Computed values

We ran DFT-LDA on a (001)-oriented surface of CoPTe (P2_13, no. 198) (11.5 Å thin film) and found that its ionization potential is 4.93 eV.